{"formula": "Pt2AgZn", "sg": "Pmmm", "case": "-2% biaxial strain in the (100) plane", "xc": "PBEsol", "remark": "without LO-TO splitting", "ω_max(Γ) [1/cm]": 213}
{"formula": "Ni", "sg": "Fd-3m", "xc": "LDA", "spin polarization around the Fermi energy [%]": -55.44, "largest local magnetic moment (spin contribution) [μ_B]": 0.439, "experiment": "Ni (fcc, Fm-3m): ordered moment = 0.6 μB (for Ni, 0 K, neutron diffraction)"}